Computed values

With r2SCAN, we obtain for Ni$_{2}$CuAl$_{3}$ (Imma, no. 74) a formation energy per atom of -0.41 eV atom⁻¹.

With PET-OMat-S (machine-learned potential), we obtain for RbNaLi2Te2 (P4mm) an average volume per atom of 31.1 A^3/atom.

With PET-MAD-S 1.6+D3(BJ) (machine-learned potential), we obtain for Ca$_{2}$MgF$_{6}$ (P$\bar{3}$1m, no. 162) a c$_{44}$ of 51.08 GPa, a ν$_{VRH}$ of 0.306, a v$_{L}$ (polycrystal) of 6.542 km/s, an aggregate shear-wave velocity V$_{S}$ of 3.456 km/s and an elastic Debye temperature θ$_{D}$ of 485.8 K.

Calculations on InTlFr$_{2}$I$_{6}$ (Fm$\bar{3}$m, no. 225) (at the lattice parameters of Fr$_{2}$TlInBr$_{6}$) with HSE06 yield a theoretical band gap E$_{g}$ of 0.79 eV.

Calculations on AuTiCl$_{6}$ (P$\bar{1}$, no. 2) (at the lattice parameters of ZrAuCl$_{6}$) with HSE06+D3(BJ) yield a net magnetic moment μ of 0.12 μB/atom.

With HSE06, we obtain for PbSi3 (P-6m2) (remark: without LO-TO splitting) a top zone-centre optical mode of 467 cm^-1.

Calculations on In3Al2P2As3 (Imm2) (+4.5% shear strain between [100] and [001]) with PBEsol yield a wavenumber of the lowest-lying optical phonon at the Brillouin zone centre (negative if imaginary) of 44.13 cm^-1.

With r2SCAN, we obtain for Mg6ZnO7 (I4/mmm) (+2.4% biaxial strain in the (110) plane, other dimensions held) a mean distance to the closest neighbouring atom of 2.104 Å, a minimum distance from Zn to its nearest neighbors of 2.104 Å and a maximum first-shell Zn–neighbour separation r$_{max}$ of 2.188 Å.

With HSE06, we obtain for NbSi3C4 (P3m1) a theoretical band gap E$_{g}$ of 0.00 eV.

With optPBE-vdW, we obtain for InAl3PSb3 (R3m) (-3% uniaxial strain along [11-20]) a wavenumber of the lowest-lying optical phonon at the Brillouin zone centre (negative if imaginary) of 37.75 cm^-1.

With PBEsol, we obtain for GeSi$_{2}$C$_{3}$ (Cm, no. 8) (-1% biaxial strain parallel to (001)) a maximum first-shell Si–neighbour separation r$_{max}$ of 1.921 Å and an out-of-plane strain normal to (001) of 0.478 %.

With r2SCAN, we obtain for Ge$_{3}$Si (R3m, no. 160) (-1% biaxial strain parallel to (0001)) a lattice parameter a of 3.926 Å, a lattice parameter c of 19.49 Å, a D$_{calc}$ of 4.712 g/cm³, a mean distance to the closest neighbouring atom of 2.404 Å, a minimum distance from Si to its nearest neighbors of 2.396 Å and a maximum first-shell Si–neighbour separation r$_{max}$ of 2.400 Å.

With BEEF-vdW, we obtain for Y$_{2}$MgO$_{4}$ (Imma, no. 74) (remark: doubtful) a directionally averaged hole effective mass (harmonic mean) of 2.162 m_0.

With MS-B86bl, we obtain for InTi$_{2}$N (R3m, no. 160) an average volume per atom of 14.4 A^3/atom.

With PBEsol, we obtain for ZnVCaF$_{6}$ (P312, no. 149) (+3.6% biaxial strain parallel to (0001)) an average volume per atom of 13.3 A^3/atom.

Calculations on SnHfSe$_{2}$Te$_{2}$ (P$\bar{3}$m1, no. 164) with HSE06+D3(BJ) yield a formation energy per atom of -0.71 eV atom⁻¹.

With HSE06, we obtain for HfNa$_{2}$As$_{2}$ (P$\bar{3}$m1, no. 164) a theoretical min. direct gap of 1.002 eV.

With r2SCAN, we obtain for PdCaO$_{3}$ (Cmcm, no. 63) an elastic Debye temperature θ$_{D}$ of 561.6 K.

With HISS, we obtain for Ag$_{4}$Br$_{2}$I$_{5}$Cl (Cm, no. 8) a density of states within about 0.4 eV of the Fermi energy of 0.374 states/eV per atom.

Calculations on InAsSnS (R3m, no. 160) (at the lattice parameters of InSbSnS) with AM05 yield a density of states within about 0.2 eV of the Fermi energy of 0.201 states/eV per atom and a Fermi-surface average of v$_{F}$ of 4.786 10⁵ m/s.

Calculations on AlPTeSe$_{3}$ (P1, no. 1) with PBEsol yield an aggregate shear-wave velocity V$_{S}$ of 1.673 km/s and an elastic Debye temperature θ$_{D}$ of 184.5 K.

With r2SCAN, we obtain for MoGe (P4/nmm, no. 129) (remark: doubtful: the smearing may have much effect on the result; without LO-TO splitting) a top zone-centre optical mode of 251 cm^-1.

Calculations on Sn$_{3}$Fe$_{2}$Mn (Cmmm, no. 65) with AM05 yield a net magnetic moment μ of 1.03 μB/atom.

Calculations on In$_{2}$Mg$_{6}$N (Fm$\bar{3}$m, no. 225) with LDA yield a wavenumber of the lowest-lying optical phonon at the Brillouin zone centre (negative if imaginary) of 87.67 cm^-1.

Calculations on BaIrNiCu (R3m) (+1.6% biaxial strain in the (0001) plane) with LDA yield a density of states within about 0.2 eV of the Fermi energy of 0.818 states/eV per atom, a Fermi-surface average of v$_{F}$ of 2.121 10⁵ m/s, a strain energy of 10.10 meV per atom and an average in-plane stress (σ$_{xx}$ + σ$_{yy}$)/2 (tensile > 0) of 5.035 GPa.

With PBEsol, we obtain for Ir$_{5}$Ta (Cmmm, no. 65) (+1.5% biaxial strain parallel to (001)) an average volume per atom of 14.7 A^3/atom.

Calculations on VHf$_{2}$CN$_{2}$ (Cm, no. 8) with PBEsol yield an average volume per atom of 11.0 A^3/atom.

Calculations on CdZnHgSe$_{3}$ (Cc, no. 9) (under uniaxial strain of +2% in the [010] direction) with PET-OMat-S (machine-learned potential) yield a wavenumber of the lowest-lying optical phonon at the Brillouin zone centre (negative if imaginary) of 28.26 cm^-1.

Calculations on Al$_{2}$Ga$_{2}$BAs$_{5}$ (R3m, no. 160) (+1.5% (10$\bar{1}$0) biaxial strain, out-of-plane dimension fixed) with r2SCAN50 yield a theoretical band gap E$_{g}$ of 2.96 eV.

Calculations on RhPTe (P213) with PBEsol (remark: without LO-TO splitting) yield a top zone-centre optical mode of 359 cm^-1.

With PET-OMat-S (machine-learned potential), we obtain for KNaTl2Si2 (P4mm) a formation energy per atom of 0.20 eV atom⁻¹.

With N12, we obtain for MgLaCu2P2 (P-3m1) (remark: doubtful: it relaxed to a cell whose proportions differ from the given one's by over 8%) a c$_{33}$ of 115.6 GPa, a c$_{44}$ of 66.96 GPa, a ν$_{VRH}$ of 0.279, a v$_{L}$ (polycrystal) of 5.412 km/s, an aggregate shear-wave velocity V$_{S}$ of 2.997 km/s and an elastic Debye temperature θ$_{D}$ of 393.1 K.